Calculated properties

Crystal	Space group	Theory	Result
In₆BrCl₅	C2/m	r2SCAN+rVV10	barycentre of the filled part of the Cl 3p band referenced to the valence band edge E_v -3.77 eV
In₂Te₂Se	Cc	r2SCAN+rVV10	barycentre of the filled part of the Te 5p band referenced to the valence band edge E_v -2.33 eV; Se 4p PDOS per atom integrated over occupied states 4.6; barycentre of the filled part of the Se 4p band referenced to the valence band edge E_v -1.82 eV
monoclinic K₂TeBr₆	-	r2SCAN+rVV10	barycentre of the filled part of the Br 4p band referenced to the valence band edge E_v -1.64 eV
Pb₂HgSnBr₈	P2/m	r2SCAN+rVV10	barycentre of the filled part of the Sn 5s band referenced to the valence band edge E_v -5.04 eV; Sn 5p PDOS per atom integrated over occupied states 1.4; Br 4p PDOS per atom integrated over occupied states 5.4; barycentre of the filled part of the Br 4p band referenced to the valence band edge E_v -2.27 eV
K2Np2VS6	C2/m	r2SCAN+rVV10	barycentre of the filled part of the V 3d band referenced to the valence band edge E_v -1.21 eV; S 3p PDOS per atom integrated over occupied states 4.7; barycentre of the filled part of the S 3p band referenced to the valence band edge E_v -2.92 eV
Rb₂KLuI₆	Fm3̄m	r2SCAN+rVV10	barycentre of the filled part of the Lu 4f band referenced to the valence band edge E_v -4.11 eV; I 5p PDOS per atom integrated over occupied states 5.5; barycentre of the filled part of the I 5p band referenced to the valence band edge E_v -1.16 eV
KTl2MoCl6	R-3m	r2SCAN+U+rVV10	barycentre of the filled part of the Mo 4d band referenced to the valence band edge E_v -2.52 eV; Cl 3p PDOS per atom integrated over occupied states 5.5; barycentre of the filled part of the Cl 3p band referenced to the valence band edge E_v -2.18 eV
InCrSnCl₆	P312	r2SCAN+U+rVV10	barycentre of the filled part of the Sn 5s band referenced to the valence band edge E_v -4.85 eV; Sn 5p PDOS per atom integrated over occupied states 1.3; Cl 3p PDOS per atom integrated over occupied states 5.4; barycentre of the filled part of the Cl 3p band referenced to the valence band edge E_v -3.19 eV